Simulation summary

bare Ru(0001), surface Ru atom (bonded to H and 9 Ru, and to C of the adsorbate; 0.1 Å above the adsorbate-free surface's top heavy atom; one of 3 alike) beside reacted Ru(EtCp)2 (split into C14H16Ru (on Ru) and 2 × H (on Ru)), coverage 0.99 per nm² | RPBE ΔSCF on r²SCAN+rVV10 geometries (remark: its lab check passed, but had no case like this; other products may be lower) | Ru 3d5/2 XPS peak position on a Fermi-referenced binding-energy scale calibrated with one measured line 279.82 eV | Ru 3d5/2 CLS relative to the substrate component -0.17 eV
amorphous Si40O40N18C10H14 cell representing SiOCN with 11 at.% H, reaction Si-C + NH3 → Si-NH2 + H-C of one molecule with one Si-C bond, attack on one representative Si center with 2 O, 1 N and 1 C neighbors, breaking its 1.88 Å bond to C with 2 H and 2 Si neighbors at 106°, 106° and 129° to that bond | transition-state theory on r²SCAN+rVV10 (remark: not checked against measurements; the glass is a bond-switching model; no tunnelling or back reaction) | log10(A/s⁻¹) at 900 °C (ZPE term included in A) 12.8
hydrogen-terminated 4H-SiC(0001) with one Si-H bond per top-layer Si atom, etch step (*C)3SiH + HF(g) → (*C)2SiHF + *CH (HF breaking the Si-C back bond), computational cell spanning 0.98 nm² in the surface plane | HSE06-D3(BJ)//r²SCAN+rVV10 with a ωB97M-V cluster correction (remark: not checked against measurements; on the hexagonally stacked one of this polytype's two terraces) | energy of adsorption before reaction (negative = favourable) -0.09 eV | reaction energy from separated reactants to product 0.55 eV
h-BN [P63/mmc], vacancy of N, at the measured lattice, charge 0, spin 1/2, about Cs symmetry, nucleus: N with 3 B at 1.44 to 1.46 Å, 1.44 Å from the atom with the most spin, mean of 2 alike | DFT-HSE06 | ¹⁴N isotropic hyperfine coupling constant 5.34 MHz | ¹⁴N anisotropic hyperfine constant b (A∥ = a + 2b) 0.84 MHz | ¹⁴N NQCC 0.58 MHz | ηQ 0.86 | integrated spin magnetization in the atom's Voronoi volume 0.010 electrons | Ns↑ − Ns↓ in the atom's PAW sphere 0.002 electrons
hydroxylated α-cristobalite SiO2(101) (single silanols, 4.9 OH/nm²), N atom (in C16H41N4Nb; bonded to 2 C and Nb) of reacted Nb(NtBu)(NEt2)3 (turned into C16H41N4Nb (with H2 from the slab, on O)), at a coverage of 0.61/nm² | r²SCAN+rVV10 (remark: other products may be lower) | N-C bond distance 1.46 Å | N-Nb bond distance 2.01 Å | vertical distance above the highest heavy atom of the adsorbate-free surface 3.7 Å
low-density amorphous InGaZnO4 (5.24 g/cm³), O atom (bonded to 2 In and 1 Ga at 1.85 to 2.13 Å) (the higher in coupling of 2 such), defect-free quenched configuration #8 | HSE06 on r²SCAN geometries (remark: such values missed their lab check; a learned potential made the glass) | electric quadrupole coupling constant C_Q of the O-17 nucleus 5.20 MHz
SrTiO3 perovskite, (111) film clamped to the lattice of CaRuO3, space group P-1, pseudocubic axes a ≤ b ≤ c | DFT-PBEsol (remark: the same calculation in PBEsol on the r2SCAN+rVV10 structure missed its lab check) | optical dielectric constant along the a axis 6.29 | high-frequency dielectric constant along b 6.31 | high-frequency dielectric constant along c 6.29
gas-phase reaction Ru(dmpd)2 + NH3 → Ru(dmpd)(NH2) + Hdmpd, dmpd: 2,4-dimethylpentadienyl | PBE0-D3(BJ) (remark: not checked against measurements) | reaction enthalpy at 298 K 165.8 kJ mol⁻¹ | reaction entropy ΔSr (298 K, 1 bar) 88 J/(mol K)
beta-N4Si3, Fe-for-Si substitution (Fe_Si), charge state -1, 5 unpaired electrons | DFT-PBEsol (remark: its small supercell probably lowers the symmetry) | minimum principal value of the onsite force-constant tensor Φii of the iron atom 18.8 eV/Å² | on-site force constant of Fe along the intermediate principal axis 21.6 eV/Å² | on-site IFC of Fe (stiffest axis) 25.7 eV/Å²
amorphous indium-zinc oxide (1:5 In:Zn), Zn atom (neighbours O at 1.97, 2.02, 2.02 and 2.22 Å; H at 1.67 Å; nearest metal Zn at 2.86 Å; 1.67 Å from the defect) at interstitial H (charge 0; as H on metal; nearest metals Zn at 1.7 Å, Zn at 1.7 Å, Zn at 2.6 Å, Zn at 2.8 Å and Zn at 2.9 Å) | LAK on r²SCAN geometries (remark: a learned potential made the glass; this form is never the stable one in HSE06) | Ns↑ − Ns↓ in the atom's PAW sphere -0.009 electrons | np↑ − np↓ within the atomic PAW sphere 0.004 electrons | atomic d spin population ρd within the PAW radius 0.083 electrons
single Mo adatom on one layer of pseudomorphic Rh on Ir(111) | r²SCAN+rVV10 (remark: the added element's arrangement is assumed) | ΔE(hcp − fcc) -0.274 eV
freestanding (010)-oriented HfO2 thin film 2 cation layers thick, cut from the ferroelectric orthorhombic Pca2_1 phase, polar axis along c, 2 H2O adsorbed on each surface per 26 Å² cell | r²SCAN+rVV10 (remark: not checked against measurements; sensitive to the arrangement of H) | absolute difference in E_vac between the top and bottom surfaces 0.00 eV | ionisation energy minus that of the adsorbate-free film (taken from the bulk valence band edge, mean of both sides) -0.47 eV
antipolar Pbca-Hf0.5Zr0.5O2 with 6.25% of the host cations replaced by silicon, 0 GPa, Hf15Zr15Si2O64 quasirandom supercell, single configuration | r²SCAN+rVV10 | effective coordination number of oxygen 3.2 | d_mean(O), bond length 2.092 Å
the gas-phase dissociation PMe2(OtBu)⁺ → PMe2⁺ + OtBu | ωB97M-V//ωB97X-D3(BJ) (remark: not checked against measurements) | D(0 K) 3.96 eV
the aqueous cleavage of the Si-Si bond of Si(OH)-Si at a corner of a ten-atom cage cut from silicon and capped with H, as on a (111) face (a cluster model of silicon) by HF, 3 further explicit waters, etchant at 1 mol/L, associative path | B3LYP-D4/C-PCM (remark: this method missed its lab check; rough, as its top isn't a saddle) | ΔG(lower → upper point) at T = 25 °C using the barrier-determining pair from ωB97M-V 104.3 kJ mol⁻¹
the gas-phase dissociative electron attachment e⁻ + Ni(CO)2(py) → Ni(CO)2⁻ + pyridine, py: pyridine | r²SCAN-D4//ωB97X-D3(BJ) (remark: not checked against measurements; the double hybrid and the other functionals disagree) | 0 K thermochemical limit for the reaction 0.54 eV